Relaxed structures from a DFT study of interstitial H near the interface of Al2SiO5 on GaN(0001)

They can include metastable forms and reference structures, such as a clean host or a free molecule. Learned potentials proposed many of the starting structures, and made any amorphous part.

A periodic cell (Al60Ga150H9N150O152Si30, net moment 1 μB), relaxed in HSE06:
551
Lattice="11.037 11.47 0 -11.92 11.47 0 0.5053 -0.5656 23.5528" pbc="T T T"
N -8.335 12.399 0.038
N 3.144 12.396 0.04
N 0.464 1.665 0.072
N 2.691 3.964 0.102
N -3.407 5.554 0.086
N -1.199 7.849 0.077
N -4.245 8.605 0.058
N 7.235 8.602 0.058
N -10.486 10.136 0.055
N 0.993 10.138 0.053
N -2.1 10.873 0.085
N 9.378 10.871 0.085
N 0.027 13.134 0.068
N 2.254 15.434 0.1
N -3.844 17.023 0.089
N -1.638 19.316 0.078
Ga 3.636 7.536 0.541
Ga -3.463 12.198 0.498
Ga 8.016 12.197 0.498
Ga -6.536 12.968 0.497
Ga 4.942 12.965 0.499
Ga 7.13 15.203 0.55
Ga 3.193 19.007 0.542
Ga 1.417 5.301 0.641
Ga -1.61 6.01 0.625
Ga -4.788 6.825 0.632
Ga -5.633 9.835 0.567
Ga 5.848 9.833 0.568
Ga -8.663 10.559 0.601
Ga 2.817 10.557 0.6
Ga -4.343 15.203 0.554
Ga -7.414 15.984 0.586
Ga 4.067 15.986 0.587
Ga 0.979 16.769 0.64
Ga -2.047 17.477 0.625
Ga -5.227 18.292 0.633
Ga -0.796 3.005 0.653
Ga 0.584 8.334 0.665
Ga -2.546 9.084 0.731
Ga -11.814 11.381 0.725
Ga -0.335 11.381 0.724
Ga -9.681 13.664 0.699
Ga 1.801 13.663 0.698
Ga -1.233 14.473 0.653
Ga 0.144 19.802 0.667
Ga -2.986 20.552 0.731
N -3.881 3.741 2.518
N -7.864 7.563 2.538
N 3.615 7.562 2.538
N -5.633 9.882 2.532
N 5.846 9.881 2.533
N -3.451 12.16 2.481
N 8.028 12.16 2.482
N -6.524 12.917 2.479
N 4.955 12.916 2.481
N -4.321 15.21 2.521
N -0.791 2.981 2.598
N 1.426 5.297 2.59
N -1.656 6.041 2.579
N -4.758 6.81 2.588
N 0.56 8.334 2.597
N -2.534 9.102 2.645
N -8.722 10.62 2.561
N 2.757 10.618 2.561
N -11.826 11.379 2.642
N -0.347 11.379 2.641
N -9.63 13.663 2.622
N 1.85 13.663 2.621
N -1.231 14.45 2.598
N -7.411 15.968 2.557
N 4.068 15.969 2.558
N 0.986 16.766 2.59
N -2.095 17.51 2.58
N -5.199 18.279 2.589
N 0.119 19.804 2.598
N -2.975 20.571 2.646
Ga -2.57 2.468 3.176
Ga 2.75 3.998 3.198
Ga -0.338 4.768 3.218
Ga -3.436 5.526 3.186
Ga -6.535 6.289 3.174
Ga 4.944 6.288 3.175
Ga 1.884 7.064 3.237
Ga -1.206 7.818 3.237
Ga -4.325 8.594 3.208
Ga 7.154 8.593 3.208
Ga -7.4 9.341 3.18
Ga 4.079 9.34 3.18
Ga -10.476 10.117 3.24
Ga 1.003 10.117 3.24
Ga -2.13 10.9 3.228
Ga 9.348 10.899 3.228
Ga -5.206 11.659 3.17
Ga 6.273 11.658 3.171
Ga -8.275 12.396 3.199
Ga 3.203 12.395 3.199
Ga -3.01 13.938 3.177
Ga -6.087 14.699 3.164
Ga 5.391 14.699 3.164
Ga 2.309 15.468 3.198
Ga -0.777 16.237 3.219
Ga -3.876 16.996 3.186
Ga 1.443 18.533 3.238
Ga -1.647 19.288 3.237
Ga 0.526 1.702 3.254
Ga 0.086 13.171 3.254
N -2.556 2.464 5.133
N -3.432 5.525 5.143
N -6.532 6.291 5.133
N 4.946 6.291 5.134
N -7.407 9.352 5.144
N 4.072 9.352 5.144
N -5.2 11.654 5.132
N 6.279 11.653 5.133
N -2.996 13.934 5.133
N -6.086 14.701 5.123
N 5.392 14.7 5.124
N -3.872 16.995 5.144
N 0.537 1.696 5.198
N 2.743 3.99 5.156
N -0.336 4.76 5.163
N 1.869 7.064 5.182
N -1.211 7.83 5.182
N -4.322 8.595 5.16
N 7.156 8.594 5.16
N -10.49 10.122 5.187
N 0.989 10.122 5.187
N -2.115 10.892 5.173
N 9.364 10.892 5.173
N -8.288 12.402 5.157
N 3.191 12.401 5.158
N 0.097 13.166 5.199
N 2.302 15.459 5.157
N -0.776 16.23 5.164
N 1.428 18.533 5.182
N -1.652 19.3 5.182
Ga 0.094 -0.089 5.83
Ga 2.311 2.21 5.81
Ga -0.793 2.978 5.787
Ga -3.882 3.737 5.766
Ga 4.511 4.51 5.77
Ga 1.432 5.272 5.794
Ga -1.662 6.037 5.777
Ga -4.771 6.801 5.767
Ga 6.708 6.8 5.767
Ga -7.835 7.568 5.796
Ga 3.644 7.569 5.796
Ga 0.556 8.343 5.827
Ga -2.555 9.101 5.795
Ga 8.924 9.1 5.795
Ga -5.65 9.868 5.787
Ga 5.829 9.868 5.788
Ga -8.722 10.62 5.819
Ga 2.756 10.619 5.82
Ga -0.347 11.381 5.83
Ga -3.438 12.161 5.794
Ga 8.04 12.161 5.794
Ga -6.528 12.926 5.777
Ga 4.951 12.926 5.778
Ga 1.87 13.679 5.811
Ga -1.233 14.448 5.788
Ga -4.323 15.207 5.765
Ga 4.069 15.98 5.771
Ga 0.991 16.742 5.795
Ga -2.103 17.507 5.777
Ga 0.115 19.813 5.827
N -0.784 2.978 7.737
N -3.88 3.734 7.719
N 4.502 4.512 7.723
N 1.434 5.276 7.741
N -1.649 6.039 7.719
N -4.776 6.798 7.718
N 6.703 6.798 7.718
N -7.835 7.564 7.741
N 3.644 7.565 7.742
N -2.55 9.096 7.748
N 8.928 9.095 7.748
N -5.654 9.871 7.741
N 5.824 9.871 7.742
N -3.425 12.159 7.743
N 8.053 12.159 7.743
N -6.539 12.933 7.725
N 4.939 12.933 7.726
N -1.225 14.447 7.737
N -4.321 15.203 7.719
N 4.061 15.982 7.724
N 0.993 16.745 7.742
N -2.09 17.509 7.719
N 0.086 -0.095 7.794
N 2.304 2.205 7.779
N 0.566 8.359 7.779
N -8.732 10.616 7.783
N 2.747 10.616 7.784
N -0.355 11.375 7.794
N 1.863 13.674 7.78
N 0.125 19.829 7.779
Ga -3.429 5.534 8.304
Ga -5.206 11.667 8.343
Ga 6.273 11.667 8.344
Ga -3.87 17.004 8.304
Ga 0.522 1.698 8.389
Ga -2.545 2.475 8.372
Ga 2.751 4.006 8.388
Ga -0.328 4.761 8.353
Ga -6.535 6.281 8.397
Ga 4.943 6.281 8.397
Ga 1.888 7.059 8.386
Ga -1.206 7.825 8.359
Ga -4.327 8.581 8.357
Ga 7.152 8.581 8.358
Ga -7.41 9.328 8.423
Ga 4.068 9.329 8.425
Ga -2.131 10.87 8.421
Ga 9.347 10.87 8.421
Ga -8.28 12.393 8.406
Ga 3.199 12.393 8.408
Ga 0.081 13.168 8.39
Ga -2.986 13.945 8.372
Ga -6.099 14.719 8.359
Ga 5.379 14.719 8.36
Ga 2.31 15.475 8.389
Ga -0.769 16.23 8.354
Ga 1.446 18.529 8.385
Ga -1.648 19.295 8.359
Ga -10.49 10.138 8.468
Ga 0.989 10.139 8.469
N -3.406 5.546 10.23
N -3.848 17.016 10.23
N -2.531 2.492 10.332
N -0.312 4.755 10.303
N 1.893 7.054 10.318
N -1.173 7.812 10.296
N -4.338 8.569 10.297
N 7.14 8.569 10.298
N -5.211 11.697 10.266
N 6.268 11.698 10.268
N -2.972 13.962 10.332
N -6.107 14.736 10.306
N 5.372 14.736 10.307
N -0.754 16.225 10.304
N 1.452 18.524 10.317
N -1.614 19.282 10.296
N 0.502 1.694 10.353
N 2.739 4.005 10.357
N -6.541 6.258 10.356
N 4.938 6.258 10.356
N -7.41 9.298 10.375
N 4.068 9.298 10.378
N -2.171 10.86 10.4
N 9.307 10.86 10.4
N -8.282 12.387 10.376
N 3.197 12.387 10.378
N 0.062 13.164 10.354
N 2.297 15.475 10.358
N -10.503 10.171 10.482
N 0.976 10.172 10.483
Ga -1.649 6.039 10.845
Ga -4.323 15.264 10.85
Ga -2.091 17.509 10.846
Ga 2.286 2.205 10.88
Ga -3.882 3.794 10.851
Ga -4.761 6.777 10.883
Ga 6.717 6.777 10.883
Ga 0.58 8.323 10.94
Ga -5.636 9.884 10.894
Ga 5.842 9.884 10.896
Ga -6.517 12.939 10.934
Ga 4.961 12.939 10.936
Ga 1.845 13.675 10.883
Ga 0.138 19.793 10.939
Ga -0.779 3.007 10.971
Ga 4.497 4.506 11.038
Ga 1.43 5.301 10.954
Ga -2.571 9.019 10.994
Ga 8.908 9.019 10.994
Ga -0.436 11.409 11.042
Ga 11.042 11.409 11.041
Ga -3.483 12.187 10.958
Ga 7.996 12.187 10.958
Ga -1.22 14.477 10.972
Ga 4.055 15.976 11.039
Ga 0.988 16.771 10.954
Ga -7.843 7.521 11.104
Ga 3.635 7.521 11.105
Ga -8.666 10.592 11.104
Ga 2.813 10.593 11.108
H -2.456 8.658 12.48
H -2.897 20.129 12.48
O -5.474 10.342 12.606
O 6.004 10.341 12.608
O 2.231 2.095 12.741
O -3.907 3.83 12.699
O -1.686 5.673 12.69
O -4.629 6.408 12.669
O 0.955 8.185 12.749
O 1.791 13.562 12.745
O -4.349 15.3 12.698
O -2.128 17.142 12.69
O -5.072 17.877 12.669
O 0.51 19.653 12.749
O -3.578 12.56 12.827
O 7.901 12.559 12.828
O -6.465 13.295 12.793
O 5.013 13.294 12.796
O -0.396 0.382 12.894
O -0.374 3.162 12.876
O 4.156 4.162 12.911
O 1.179 5.456 12.855
O 3.557 7.073 12.882
O -8.188 10.443 12.872
O 3.291 10.457 12.878
O -0.837 11.852 12.895
O -0.814 14.631 12.878
O 3.715 15.632 12.911
O 0.738 16.925 12.855
O 3.115 18.542 12.881
Al -4.81 13.736 13.413
Al 6.669 13.736 13.414
Al 0.614 1.782 13.507
Al -0.343 4.835 13.483
Al -3.283 5.432 13.497
Al 0.173 13.25 13.511
Al -0.785 16.304 13.483
Al -3.725 16.901 13.496
Al -8.057 13.713 13.595
Al 3.422 13.712 13.6
Al 2.15 6.651 13.784
Al 1.709 18.12 13.784
Al -2.419 11.661 13.878
Al 9.061 11.66 13.878
O -3.335 10.097 13.998
O 8.142 10.096 14
Si -5.02 10.078 14.089
Si 6.457 10.077 14.091
Si 0.553 8.817 14.18
Si 0.11 20.286 14.179
Al -5.117 7.043 14.271
Al 6.36 7.041 14.271
Si 4.277 4.765 14.44
O -10.143 10.197 14.442
O 1.338 10.196 14.447
Si -8.61 10.798 14.367
Si 2.868 10.803 14.376
Si 3.837 16.236 14.44
O -0.982 8.883 14.471
O -1.425 20.352 14.473
O -3.346 7.038 14.607
O -5.523 8.648 14.614
O 5.954 8.646 14.615
O -8.463 12.365 14.632
O 3.012 12.371 14.646
O -3.788 18.506 14.606
O 5.559 5.602 14.829
Al -2.642 8.637 14.839
Al 8.835 8.635 14.839
O 5.118 17.074 14.828
O -2.711 4.486 14.868
O -3.154 15.954 14.867
O 2.953 5.511 15.097
O 1.155 7.534 15.071
O -4.807 13.875 15.086
O 6.678 13.872 15.087
O -7.828 14.722 15.129
O 3.655 14.724 15.13
O 2.512 16.98 15.095
O 0.714 19.005 15.07
O 0.78 1.721 15.179
O -5.434 11.181 15.159
O 6.044 11.18 15.162
O 0.339 13.186 15.184
O -0.281 5.25 15.26
O -0.723 16.72 15.26
O -2.204 12.23 15.456
O 9.281 12.223 15.458
O -7.92 10.282 15.824
O 3.558 10.287 15.833
Si -1.707 4.76 16.024
Si -2.15 16.23 16.023
Al 0.106 6.758 16.43
O -2.862 9.242 16.406
O 8.615 9.236 16.408
Al -0.336 18.226 16.43
Al 1.073 0.829 16.562
Al -6.303 11.095 16.64
Al 5.177 11.095 16.645
Al 0.641 12.306 16.573
Si -5.24 13.907 16.582
Si 6.241 13.906 16.581
Al -8.28 13.873 16.737
Al 3.204 13.87 16.739
O -1.37 3.371 16.844
O -6.604 12.987 16.837
O 4.877 12.987 16.837
O -1.812 14.842 16.845
O -10.702 10.585 16.877
O 0.784 10.591 16.882
O 1.773 3.512 16.959
Al 2.781 5.042 16.962
O -1.775 6.113 16.953
Al -2.425 12.827 17.006
Al 9.053 12.823 17.006
O 1.33 14.982 16.957
Al 2.339 16.51 16.96
O -2.218 17.583 16.951
O -5.32 15.354 17.232
O 6.16 15.354 17.231
O -9.218 12.45 17.276
O 2.264 12.457 17.3
O 1.471 6.186 17.416
O -0.305 8.161 17.387
Al -8.816 10.634 17.37
Al 2.666 10.641 17.383
O 1.029 17.654 17.414
O -0.749 19.626 17.391
O -4.135 13.085 17.536
O 7.344 13.083 17.537
Al 0.234 3.242 17.684
O 4.007 3.882 17.745
O 3.896 6.605 17.702
Al -0.207 14.715 17.685
O 3.565 15.352 17.744
O 3.454 18.075 17.697
O -4.764 6.769 17.752
O 6.714 6.768 17.755
Si -3.325 9.701 17.825
Si 8.153 9.698 17.826
O -4.935 10.135 17.768
O 6.543 10.133 17.769
O -0.168 1.389 17.869
O -0.609 12.862 17.871
Si 0.406 9.429 17.967
Si -0.038 20.896 17.966
Al -3.04 6.73 18.227
O -9.445 9.053 18.181
O 2.035 9.055 18.188
O -7.261 10.792 18.195
O 4.221 10.799 18.204
O -2.543 11.188 18.226
O 8.937 11.185 18.224
Al -3.48 18.199 18.228
Al 1.976 18.791 18.45
Si -6.158 6.89 18.531
Si 5.322 6.89 18.535
Al 2.418 7.323 18.453
Al -6.366 15.547 18.603
Al 5.113 15.547 18.601
O -3.021 8.442 18.806
O 8.458 8.44 18.809
O -0.16 4.097 19.14
O -0.598 15.569 19.142
Al -6.035 10.052 19.21
Al 5.446 10.053 19.215
O -0.223 10.202 19.201
Al -1.161 11.624 19.246
Al 10.317 11.621 19.247
O -0.663 21.67 19.201
O -2.635 5.311 19.271
O -6.509 8.299 19.274
O 4.97 8.299 19.277
O -3.072 16.78 19.271
Al -4.376 13.204 19.399
Al 7.099 13.201 19.399
O -2.313 2.545 19.461
O -2.749 14.014 19.458
O 5.372 5.578 19.561
O 5.753 14.285 19.648
O 4.929 17.049 19.558
Si -1.704 4.088 19.656
O -5.719 14.291 19.654
Si -2.142 15.558 19.657
H -8.506 12.648 19.815
O -4.822 11.556 19.982
O 6.661 11.551 19.981
O 2.069 6.959 20.056
O 1.628 18.43 20.054
O -0.791 0.904 20.898
O -1.227 12.373 20.9
O -6.132 10.019 21.073
O 5.349 10.018 21.077
O 1.41 2.577 21.339
O -1.341 3.817 21.285
O 2.316 4.731 21.329
O -2.091 7.305 21.319
O -10.193 11.092 21.326
O 1.304 11.095 21.317
O -4.247 13.461 21.349
O 7.223 13.457 21.349
O 0.98 14.039 21.328
O -1.776 15.285 21.285
O 1.883 16.197 21.326
O -2.528 18.768 21.32
O -5.133 7.492 21.361
O 6.348 7.492 21.36
O -8.558 9.043 21.378
O 2.923 9.034 21.381
O -3.449 9.841 21.351
O 8.033 9.838 21.354
O -7.298 14.149 21.438
O 4.167 14.091 21.425
Al -2.04 2.148 21.529
Al -5.822 5.874 21.518
Al 5.664 5.872 21.518
O 0.29 6.034 21.489
Si 2.411 6.361 21.506
O 4.047 6.678 21.515
Al -6.877 8.436 21.542
Al 4.606 8.434 21.542
O 0.229 8.651 21.47
Si -4.728 10.793 21.48
Si 6.753 10.791 21.482
Al -2.474 13.617 21.533
Si -5.662 14.426 21.524
Si 5.798 14.408 21.52
O -5.201 15.965 21.51
O 6.245 15.952 21.509
O -0.139 17.502 21.492
Si 1.963 17.828 21.504
O 3.6 18.152 21.515
O -0.211 20.116 21.47
Al 0.462 4.239 21.605
Al 0.028 15.703 21.601
Al -3.556 8.129 21.713
Al 7.927 8.126 21.713
Al 0.825 0.995 21.77
Al 3.045 3.216 21.81
Si -9.964 9.589 21.835
Si 1.518 9.59 21.832
Al 0.393 12.461 21.765
Al 2.61 14.679 21.808
Si -0.606 7.32 21.875
Si -1.045 18.785 21.877
H -2.94 5.003 22.62
H -1.59 10.226 22.621
H 9.889 10.225 22.622
H -7.886 11.829 22.572
H 3.596 11.832 22.574
H -3.381 16.471 22.624
N -4.745 11.128 23.252
N 6.735 11.126 23.254
N -2.012 1.934 23.429
N 2.313 6.526 23.381
N -2.45 13.404 23.432
N -5.599 14.165 23.425
N 5.873 14.161 23.424
N 1.871 17.995 23.382
N 0.208 4.176 23.534
N -6.009 5.717 23.541
N 5.472 5.714 23.539
N -6.852 8.743 23.504
N 4.629 8.741 23.505
N -0.228 15.642 23.532
